DFT results

Compound, System, Theory, Remark, Result
Sc-substituted wurtzite AlN (8.33% cation-site substitution), "(0001) film, in-plane biaxial strain 0%, a single quasi-random Al44Sc4N48 configuration, best (lowest) unconstrained path found for reversing P in 48 f.u.", DFT-r2SCAN, not checked against measurements, ΔEsw (switching barrier) 79.9 meV per formula unit
"Y,Sc-codoped polar orthorhombic (Pca2_1) ZrO2 with Y on 3.12% and Sc on 3.12% of the cation sites and compensating vacancies on 1.56% of the O sites", "zero stress, one Zr30YScO63 SQS supercell, coherent switching, oxygen moving across the cation planes, Pbcm pathway", DFT-PBEsol, not checked against measurements, "ΔEsw (switching barrier) 135.7 meV per formula unit; ΔE(reversed − initial), same dopant site occupancy 2.2 meV per formula unit; ferroelectric polarization Ps along c, half of the total reversal 2P_s 66.1 μC/cm2"
polar o-HfO2 with 6.25% of the cations replaced by Sr and 3.12% of the O sites left vacant as compensation, "zero pressure, single Hf30Sr2O62 SQS realization, lowest switching path found with all atoms free to move independently, 32 f.u.", HSE06 on r²SCAN+rVV10 geometries, not checked against measurements, ΔEsw (switching barrier) 33.2 meV per formula unit
polar o-Hf0.5Zr0.5O2 with 6.25% of the cations replaced by Y and 1.56% of the O sites left vacant as compensation, "(001) film, in-plane biaxial strain +2%, a single quasi-random Hf15Zr15Y2O63 configuration, best (lowest) unconstrained path found for reversing P in 32 f.u.", HSE06 on r²SCAN+rVV10 geometries, not checked against measurements; the path passes a structure below both polar states; may be too low; its saddle is one of uniform reversal, ΔEsw (switching barrier) 5.5 meV per formula unit
Ga-substituted wurtzite Al0.67Sc0.33N (16.7% cation-site substitution), "unstressed, one Al24Sc16Ga8N48 SQS, uniform polarity inversion across the flat-layer hexagonal state", DFT (LDA), not checked against measurements, "ΔEsw (switching barrier) 83.5 meV per formula unit; ΔE(reversed − initial), same dopant site occupancy 2.1 meV per formula unit"
wurtzite Al0.75Sc0.25N:Ge with 12.5% cation-site substitution and 4.17% of cation sites vacant for charge compensation, "unstressed, one Al28Sc12Ge6N48 SQS, uniform polarity inversion across the flat-layer hexagonal state", DFT-PBEsol, not checked against measurements, "ΔEsw (switching barrier) 118.5 meV per formula unit; ΔE(reversed − initial), same dopant site occupancy 7.6 meV per formula unit; ferroelectric polarization Ps along c, half of the total reversal 2P_s 111.9 μC/cm2"
wz-GaN, "(0001) film, +3% biaxial strain, lowest-barrier unconstrained switching path found, 48 f.u.", DFT-r2SCAN, not checked against measurements, ΔEsw (switching barrier) 103.0 meV per formula unit
"polar orthorhombic (Pca21) HfO2 with Al on 12.5% of the cation sites and compensating vacancies on 3.12% of the O sites, with the dopants filling adjacent cation planes in turn, normal to the polar phase's a axis", "stress-free, Hf28Al4O62 cell, uniform polarization reversal through the tetragonal structure", DFT-r2SCAN, not checked against measurements; the tetragonal structure is distorted, "ΔEsw (switching barrier) 49.7 meV per formula unit; ΔE(reversed − initial), same dopant site occupancy 18.8 meV per formula unit; ferroelectric polarization Ps along c, half of the total reversal 2P_s 30.3 μC/cm2"
polar o-Hf0.5Zr0.5O2 with 6.25% of the cations replaced by Lu and 1.56% of the O sites left vacant as compensation, "zero stress, single Hf15Zr15Lu2O63 SQS, homogeneous polarization switching via the tetragonal phase", DFT-PBEsol, not checked against measurements, "ΔEsw (switching barrier) 43.8 meV per formula unit; ΔE(reversed − initial), same dopant site occupancy 10.0 meV per formula unit; ferroelectric polarization Ps along c, half of the total reversal 2P_s 50.0 μC/cm2"
"o-HfO2 (Pca2₁, polar)", "(001) thin film, +1% biaxial misfit strain, collective polarization reversal with O²⁻ moving across the cation layers, via space group Pbcm", DFT-PBEsol, not checked against measurements, "ΔEsw (switching barrier) 171.7 meV per formula unit; ferroelectric polarization Ps along c, half of the total reversal 2P_s 68.7 μC/cm2"
"ZrO2 (polar orthorhombic, No. 29) doped with In and Nb on 12.5% and 12.5% of the cation sites respectively", "zero stress, one Zr24In4Nb4O64 SQS supercell, coherent switching, oxygen moving across the cation planes, Pbcm pathway", HSE06 on r²SCAN+rVV10 geometries, not checked against measurements, ΔEsw (switching barrier) 149.0 meV per formula unit
polar orthorhombic ZrO2 (space group 29) with a cation-site Ce fraction of 3.12%, "zero pressure, single Zr31CeO64 SQS realization, lowest switching path found with all atoms free to move independently, 32 f.u.", r²SCAN+rVV10, not checked against measurements, ΔEsw (switching barrier) 36.0 meV per formula unit
polar orthorhombic HfO2 (space group 29) with a cation-site Ce fraction of 6.25%, "(001) epitaxial film, biaxial strain of -1%, alloy modelled by one Hf30Ce2O64 SQS, spatially uniform switching by oxygen transit through the metal planes, via Pbcm", DFT-r2SCAN, not checked against measurements, "ΔEsw (switching barrier) 171.4 meV per formula unit; ΔE(reversed − initial), same dopant site occupancy -0.1 meV per formula unit; ferroelectric polarization Ps along c, half of the total reversal 2P_s 70.0 μC/cm2"
"vacancy-compensated Al-doped Pca2₁ HfO2 (Al on 6.25% of cation sites, vacancies on 1.56% of O sites) with the dopants filling adjacent cation planes normal to b in turn", "Hf30Al2O63 cell at zero stress, coherent polarization reversal in which polar layers become spacers and vice versa", DFT-PBEsol, not checked against measurements; another path to the same state is lower, ΔEsw (switching barrier) 62.4 meV per formula unit
Nb-substituted orthorhombic Pca2_1 ZrO2 (Nb on 12.5% of cation sites) compensated by vacancies on 3.12% of cation sites, "zero stress, single Zr27Nb4O64 SQS, homogeneous polarization switching via the tetragonal phase", DFT-PBEsol, not checked against measurements; the tetragonal structure is distorted, "ΔEsw (switching barrier) 42.5 meV per formula unit; ΔE(reversed − initial), same dopant site occupancy 4.7 meV per formula unit; ferroelectric polarization Ps along c, half of the total reversal 2P_s 55.7 μC/cm2"
Mg-substituted wurtzite ZnO (16.7% cation-site substitution), "(0001) film with εxx = εyy = 0% in the film plane, one Zn40Mg8O48 SQS supercell, all dipoles reversed together via the layered hexagonal structure", DFT-r2SCAN, not checked against measurements, "ΔEsw (switching barrier) 225.6 meV per formula unit; ΔE(reversed − initial), same dopant site occupancy -0.1 meV per formula unit"
Lu-substituted wurtzite Al0.75Sc0.25N (2.08% cation-site substitution), "zero pressure, single Al35Sc12LuN48 SQS realization, lowest switching path found with all atoms free to move independently, 48 f.u.", r²SCAN+rVV10, not checked against measurements, ΔEsw (switching barrier) 75.3 meV per formula unit
"o-ZrO2 (Pca2₁, polar)", "(111) thin film, +3% biaxial misfit strain, collective polarization reversal with O²⁻ moving across the cation layers, via space group Pbcm", DFT-PBEsol, not checked against measurements, "ΔEsw (switching barrier) 164.8 meV per formula unit; ferroelectric polarization Ps along c, half of the total reversal 2P_s 74.3 μC/cm2"
B-substituted wurtzite GaN (8.33% cation-site substitution), "(0001) film with εxx = εyy = -3% in the film plane, one Ga44B4N48 SQS supercell, all dipoles reversed together via the layered hexagonal structure", DFT (LDA), not checked against measurements, "ΔEsw (switching barrier) 582.1 meV per formula unit; ΔE(reversed − initial), same dopant site occupancy -0.1 meV per formula unit"
La-substituted wurtzite AlN (16.7% cation-site substitution), "(0001) film with εxx = εyy = +2% in the film plane, one Al40La8N48 SQS supercell, all dipoles reversed together via the layered hexagonal structure", HSE06 on r²SCAN+rVV10 geometries, not checked against measurements, ΔEsw (switching barrier) 343.9 meV per formula unit
polar o-ZrO2 with 6.25% of the cations replaced by Gd and 1.56% of the O sites left vacant as compensation, "(001) film, in-plane biaxial strain -1%, a single quasi-random Zr30Gd2O63 configuration, best (lowest) unconstrained path found for reversing P in 32 f.u.", DFT-r2SCAN, not checked against measurements, ΔEsw (switching barrier) 19.1 meV per formula unit
wurtzite GaN with 16.7% Mg and 16.7% Si on the cation sublattice, "zero pressure, single Ga32Mg8Si8N48 SQS realization, lowest switching path found with all atoms free to move independently, 48 f.u.", HSE06 on r²SCAN+rVV10 geometries, not checked against measurements, ΔEsw (switching barrier) 95.2 meV per formula unit
Ca-substituted wurtzite ZnO (8.33% cation-site substitution), "unstressed, one Zn44Ca4O48 SQS, uniform polarity inversion across the flat-layer hexagonal state", r²SCAN+rVV10, not checked against measurements, "ΔEsw (switching barrier) 92.1 meV per formula unit; ΔE(reversed − initial), same dopant site occupancy 0.0 meV per formula unit; ferroelectric polarization Ps along c, half of the total reversal 2P_s 80.7 μC/cm2"
polar o-ZrO2 with 3.12% of the cations replaced by Sr and 1.56% of the O sites left vacant as compensation, "(111) film, -1% biaxial strain, Zr31SrO63 SQS cell, homogeneous polarization switching via the tetragonal phase", DFT-r2SCAN, not checked against measurements, "ΔEsw (switching barrier) 41.9 meV per formula unit; ΔE(reversed − initial), same dopant site occupancy 29.3 meV per formula unit; ferroelectric polarization Ps along c, half of the total reversal 2P_s 48.5 μC/cm2"
wurtzite GaN with Lu on 16.7% of the cation sites, "(0001) film at +1% biaxial strain, one quasi-random Ga40Lu8N48 cell, lowest unconstrained path found for polarization reversal in 48 formula units", r²SCAN+rVV10, not checked against measurements, ΔEsw (switching barrier) 95.3 meV per formula unit
polar o-ZrO2 with 6.25% of the cations replaced by Mg and 3.12% of the O sites left vacant as compensation, "zero stress, one Zr30Mg2O62 SQS supercell, coherent switching, oxygen moving across the cation planes, Pbcm pathway", HSE06 on r²SCAN+rVV10 geometries, not checked against measurements, ΔEsw (switching barrier) 160.2 meV per formula unit
wurtzite GaN with Lu on 8.33% of the cation sites, "(0001) film at 0% biaxial strain, one quasi-random Ga44Lu4N48 cell, lowest unconstrained path found for polarization reversal in 48 formula units", DFT (LDA), not checked against measurements, ΔEsw (switching barrier) 108.2 meV per formula unit
La-substituted wurtzite AlN (8.33% cation-site substitution), "(0001) film with εxx = εyy = +3% in the film plane, one Al44La4N48 SQS supercell, all dipoles reversed together via the layered hexagonal structure", DFT-r2SCAN, not checked against measurements, "ΔEsw (switching barrier) 270.2 meV per formula unit; ΔE(reversed − initial), same dopant site occupancy 1.0 meV per formula unit; ferroelectric polarization Ps along c, half of the total reversal 2P_s 113.3 μC/cm2"
wurtzite AlN with 12.5% Be and 12.5% Si on the cation sublattice, "unstressed, one Al36Be6Si6N48 SQS, uniform polarity inversion across the flat-layer hexagonal state", DFT-r2SCAN, not checked against measurements, "ΔEsw (switching barrier) 278.7 meV per formula unit; ΔE(reversed − initial), same dopant site occupancy -0.4 meV per formula unit; ferroelectric polarization Ps along c, half of the total reversal 2P_s 139.7 μC/cm2"
wurtzite Al0.75Sc0.25N:Ge with 18.8% cation-site substitution and 6.25% of cation sites vacant for charge compensation, "unstressed, one Al24Sc12Ge9N48 SQS, uniform polarity inversion across the flat-layer hexagonal state", DFT-PBEsol, not checked against measurements, "ΔEsw (switching barrier) 124.6 meV per formula unit; ΔE(reversed − initial), same dopant site occupancy 10.4 meV per formula unit; ferroelectric polarization Ps along c, half of the total reversal 2P_s 108.7 μC/cm2"
polar o-HfO2 with 6.25% of the cations replaced by Cd and 3.12% of the O sites left vacant as compensation, "unstressed, a single quasi-random Hf30Cd2O62 supercell, uniform P reversal in which polar and spacer layers trade places", DFT (LDA), not checked against measurements, "ΔEsw (switching barrier) 70.9 meV per formula unit; ΔE(reversed − initial), same dopant site occupancy 42.8 meV per formula unit; ferroelectric polarization Ps along c, half of the total reversal 2P_s 51.5 μC/cm2"
wurtzite AlN with 25% Zn and 25% Si on the cation sublattice, "unstressed, one Al24Zn12Si12N48 SQS, uniform polarity inversion across the flat-layer hexagonal state", DFT-r2SCAN, not checked against measurements, "ΔEsw (switching barrier) 402.2 meV per formula unit; ΔE(reversed − initial), same dopant site occupancy 10.5 meV per formula unit; ferroelectric polarization Ps along c, half of the total reversal 2P_s 139.1 μC/cm2"